Computed values

| compound | space group | system | method | remark | result | experimental value |
|---|---|---|---|---|---|---|
| NbMoReS6 | Cm | sheet, 3 layers | PBE+D3(BJ) | - | conduction-band effective mass 0.82 m_e | - |
| TaNbN₂ | P6̄, No. 174 | B incorporated on the N sublattice (B_{N}), 1 out of 18 | PBEsol | - | DOS within ~0.4 eV of EF 0.127 states/eV per atom | - |
| PdCo3Ni3AgIn4 | Pm | - | r2SCAN | doubtful | cell volume per atom 16.8 Å³/atom | - |
| (0 1 0) Ga₅AlP₆ surface | Cm, No. 8 | thickness t = 17.3 Å | PBEsol | - | mean nearest-neighbor separation 2.341 Å; film thickness (nucleus to nucleus) 15.82 Å; smallest interatomic separation 2.316 Å | - |
| (112̄0) TiMoNH surface | R3m, No. 160 | thickness t = 7.4 Å | LDA | - | work function Φ 3.89 eV | - |
| (112̄0) Al₅P₂As₃ surface | R3m, No. 160 | thickness t = 6.0 Å | PBE | - | E_vac − E_VBM 5.42 eV | - |
| (1 1 0) zincblende AlSb surface | - | thickness t = 8.8 Å | r2SCAN | - | E_vac − E_VBM 5.12 eV | ionisation energy 5.22 eV (single crystal, (110) face, 2e+17 carriers per cm³, 300 K, p-type, photoemission threshold) |
| Al4Ga2NP2As3 | Cm | - | PET-MAD-S 1.6 (machine-learned potential) | - | cell volume per atom 19.8 Å³/atom | - |